Calculated properties

Within r2SCAN+rVV10, the band of the Si-O stretch of OH bonded to Si (mixed with the bend of OH bonded to Si; motion of the slab's own bonds; 2 modes per cell) at the reacting site after the step O-Mo(NMe2)3* → O-MoH(NMe2)2* + MeN=CH2 (earlier: Mo(NMe2)4 binds at O-H and loses NMe2 as HNMe2) on α-cristobalite SiO2(101) with 4.9 single silanols per nm² (1.6 nm² cell) (remark: such values missed their lab check in r2SCAN+rVV10; the product may have lower forms) is found to have a harmonic band position averaged over modes with intensities as weights of 916 cm^-1 and a harmonic wavenumber after deuteration (H → D) of 867 cm^-1.
An O atom (bonded to C, and to Al of the surface) of intact adsorbed acetylacetone (enol) on hydroxylated α-Al2O3(1-102), with 4.1 terminal OH and 4.1 bridging OH per nm² (coverage 0.82 per nm²) was studied in r2SCAN on r2SCAN+rVV10 geometries (remark: at best metastable, as a reacted form is lower), where its Bader effective charge of oxygen in the ground state equals -1.31 e, its Q$_{Bader}$ of O (final state, incl. core-hole charge) equals -0.78 e and its Bader electrons gained by the adsorbate upon core-hole creation (overestimates the charge transfer) equals 0.13.